Simulation summary

[DFT-r2SCAN] SrIr2Sn2 (I4/mmm): principal component of the electric field gradient at the strontium site = -4.95 ×10²¹ V/m², electric field gradient asymmetry η at the strontium nucleus = 0.00, unsigned quadrupole coupling constant (QCC) of Sr = 36.5 MHz, highest Sr NQR frequency = 6.08 MHz, principal component of the electric field gradient at the tin site = 8.44 ×10²¹ V/m², electric field gradient asymmetry η at the tin nucleus = 0.00
[DFT-r2SCAN] BaMgSi (P4/nmm, No. 129): barium 5p occupation number per atom = 6.0, occupied Ba 5p band center relative to the Fermi level = -14.07 eV, silicon 3p occupation number per atom = 4.4, occupied Si 3p band center relative to the Fermi level = -1.70 eV
[r2SCAN+rVV10] Na2AcNpCl8 (P2/m, No. 10): V/N = 26 A^3/atom
[DFT-r2SCAN] Ti3Nb2Pd (P4/mmm): net magnetization = 0.0 μB per atom
[DFT-r2SCAN] Al2C (P-3m1): mean Bader effective charge QB of Al = 1.62 e, mean Bader effective charge QB of C = -3.23 e
[DFT-r2SCAN] TlAl(SO4)2 (anhydrous thallium alum) (P-3m1, No. 164): sulfur 3p occupation number per atom = 1.2, mean energy of the filled sulfur 3p states measured from the valence band edge = -6.49 eV, oxygen 2p occupation number per atom = 4.9, mean energy of the filled oxygen 2p states measured from the valence band edge = -3.11 eV
[r2SCAN+rVV10] Ba2SbS3 (Immm): E_f = -1.7 eV atom⁻¹
[r2SCAN+rVV10] BaBSe3 (C2/m): ε2^inter(3 eV) = 0.28, ε2^inter(5 eV) = 3.5
[DFT-r2SCAN] La2IrCu (Amm2, No. 38): average interband dielectric loss factor ε″ over the 800–2500 nm band = 23
[DFT-r2SCAN] TiNbCAs (P63mc, No. 186): unsigned quadrupole coupling constant (QCC) of As = 47.0 MHz, highest As NQR frequency = 23.5 MHz
[DFT-r2SCAN] Sr3MgV2O9 (P-3m1, No. 164): n-type DOS effective mass = 1.5 m_0, electron effective density of states (Nc) at 300 K = 4.5e+19 per cm³, energy separation between the two lowest conduction bands = 0.08 eV, effective mass of a hole (m*h) = 2.0 m_0, hole density-of-states effective mass = 4.0 m_0, effective density of states in the valence band at 300 K = 2e+20 per cm³
[DFT-r2SCAN] K2NaMgF6 (Fm-3m, No. 225): E_f = -2.9 eV atom⁻¹